First-principles data

## CsRb3Pd2H8 (space group P-4)
SevenNet-l3i5 (machine-learned potential) results
isotropic aggregate V_S: 1.266 km s⁻¹
Debye temperature from elastic constants: 149.3 K

## monoclinic Si₁₁Ge (space group C2)
PET-OMAD-S (machine-learned potential) results
isotropic aggregate V_S: 4.058 km s⁻¹
Debye temperature from elastic constants: 512.9 K

## rhombohedral Rb₃K₂CuAsP (space group R3m)
GAM results
isotropic aggregate V_S: 1.517 km s⁻¹
Debye temperature from elastic constants: 155.0 K

## tetragonal BaVNiP₂ (space group I4̄m2)
r2SCAN meta-GGA results
isotropic aggregate V_S: 2.915 km s⁻¹
Debye temperature from elastic constants: 358.4 K

## orthorhombic YSc₅Rh₃Pd₃ (space group Imm2)
r2SCAN meta-GGA results
isotropic aggregate V_S: 2.244 km s⁻¹
Debye temperature from elastic constants: 288.5 K

## cubic Sr₂FeRuO₆ (space group Fm3̄m)
HSE06 hybrid DFT results
isotropic aggregate V_S: 4.099 km s⁻¹
Debye temperature from elastic constants: 592.2 K

## triclinic Ta₄Hf₃VC₆ (space group P1)
SevenNet-l3i5 (machine-learned potential) results
isotropic aggregate V_S: 2.846 km s⁻¹
Debye temperature from elastic constants: 403.6 K

## tetragonal Hf₈B₅C₃ (space group I4/mmm)
MACE-MPA-0 (machine-learned potential) results
isotropic aggregate V_S: 3.151 km s⁻¹
Debye temperature from elastic constants: 435.6 K

## trigonal RuCoPbO₆ (space group P312)
DFT (PBEsol) results
isotropic aggregate V_S: 2.700 km s⁻¹
Debye temperature from elastic constants: 389.3 K

## Li8Te3S (space group Pm-3m)
PET-OMat-S (machine-learned potential) results
isotropic aggregate V_S: 2.462 km s⁻¹
Debye temperature from elastic constants: 294.7 K

## monoclinic In₂Ga₆As₆BiP (space group Pm)
PET-OMat-S (machine-learned potential) results
isotropic aggregate V_S: 2.320 km s⁻¹
Debye temperature from elastic constants: 259.5 K

## Zn2HgS3 (space group P1)
r2SCAN+D3(BJ) results
isotropic aggregate V_S: 2.227 km s⁻¹
Debye temperature from elastic constants: 276.7 K

## orthorhombic CuPt₇Au (space group Imm2)
EAM (force field) results
isotropic aggregate V_S: 1.746 km s⁻¹
Debye temperature from elastic constants: 239.4 K

## orthorhombic LaPd₂ZnHg (space group F222)
DFT (PBEsol) results
isotropic aggregate V_S: 1.299 km s⁻¹
Debye temperature from elastic constants: 161.2 K

## monoclinic Ta₄IrPdNi₂Si₈ (space group Cm)
MACE-MPA-0 (machine-learned potential) results
remark: doubtful: it relaxed to a cell whose proportions differ from the given one's by over 8%
isotropic aggregate V_S: 2.493 km s⁻¹
Debye temperature from elastic constants: 339.9 K

## orthorhombic V₃WC₄ (space group Fmm2)
PET-OMat-S (machine-learned potential) results
isotropic aggregate V_S: 4.655 km s⁻¹
Debye temperature from elastic constants: 726.6 K

## monoclinic TaNbW₂Mo₄ (space group P2/m)
PET-OMat-S (machine-learned potential) results
isotropic aggregate V_S: 2.742 km s⁻¹
Debye temperature from elastic constants: 359.9 K

## orthorhombic Ru₂BC₃ (space group Fmm2)
DFT (PBEsol) results
isotropic aggregate V_S: 4.049 km s⁻¹
Debye temperature from elastic constants: 655.4 K

## monoclinic BaSrY₂O₅ (space group Cm)
MACE-MPA-0 (machine-learned potential) results
isotropic aggregate V_S: 2.828 km s⁻¹
Debye temperature from elastic constants: 364.3 K

## hexagonal Ir₅Co (space group P6̄2m)
DFT (PBEsol) results
remark: not the ground state
isotropic aggregate V_S: 2.628 km s⁻¹
Debye temperature from elastic constants: 367.5 K

## monoclinic BeZn₂Te₂Se (space group Cm)
r2SCAN meta-GGA results
isotropic aggregate V_S: 2.380 km s⁻¹
Debye temperature from elastic constants: 271.0 K

## monoclinic Ca₃Y₃P₃TeS₂ (space group Cm)
r2SCAN meta-GGA results
isotropic aggregate V_S: 3.492 km s⁻¹
Debye temperature from elastic constants: 394.6 K

## monoclinic IrRhPt₄Al₈ (space group P2/m)
PET-OMat-S (machine-learned potential) results
isotropic aggregate V_S: 2.938 km s⁻¹
Debye temperature from elastic constants: 391.2 K

## orthorhombic Mn₂Al₃Ga₃ (space group C222)
HSE06 hybrid DFT results
remark: doubtful
isotropic aggregate V_S: 2.683 km s⁻¹
Debye temperature from elastic constants: 351.6 K

## monoclinic SnPbSi₄Ge₆ (space group C2)
DFT (PBEsol) results
isotropic aggregate V_S: 2.958 km s⁻¹
Debye temperature from elastic constants: 339.2 K

## monoclinic Cu₃Au₂Sn (space group C2)
PET-OMAD-S (machine-learned potential) results
isotropic aggregate V_S: 1.422 km s⁻¹
Debye temperature from elastic constants: 194.4 K

## triclinic Pt₅Se₃S (space group P1)
PET-MAD-S 1.6 (machine-learned potential) results
isotropic aggregate V_S: 2.045 km s⁻¹
Debye temperature from elastic constants: 258.9 K

## TaNb2Si2Ge4 (space group P1)
r2SCAN meta-GGA results
isotropic aggregate V_S: 3.895 km s⁻¹
Debye temperature from elastic constants: 512.4 K

## tetragonal HfTiIrAl₈ (space group I4/mmm)
PET-OMat-S (machine-learned potential) results
isotropic aggregate V_S: 3.344 km s⁻¹
Debye temperature from elastic constants: 433.0 K

## cubic Ni₆SiGe (space group Fm3̄m)
r2SCAN meta-GGA results
isotropic aggregate V_S: 3.495 km s⁻¹
Debye temperature from elastic constants: 526.7 K

## AgSnInSe3 (space group Cmcm)
DFT (PBEsol) results
isotropic aggregate V_S: 1.672 km s⁻¹
Debye temperature from elastic constants: 192.2 K

## monoclinic AgAu₄In (space group C2)
SevenNet-l3i5 (machine-learned potential) results
isotropic aggregate V_S: 0.809 km s⁻¹
Debye temperature from elastic constants: 103.4 K